With transition-state theory on r2SCAN+rVV10, we obtain for the reaction O-H* + Hf(NMe2)4 → O-Hf(NMe2)3* + HNMe2 (Hf(NMe2)4 = tetrakis(dimethylamido)hafnium) at a full inhibitor layer of benzotriazole (bound by benzotriazole + OH* → C6H4N3* + H2O; 2.1 per nm²) on amorphous SiO2 with 4.1 OH per nm² (1.45 nm² cell, gas at 10 Pa) (remark: not checked against measurements; one patch of a glass that a learned potential made; the slab has a lower form; with estimated vibrations) a log10(net TOF / s⁻¹) at 150 °C, without competing reactions of -1.1, a log10(net TOF / s⁻¹) at 250 °C, without competing reactions of -1.8 and a log10(net TOF / s⁻¹) at 350 °C, without competing reactions of -2.2.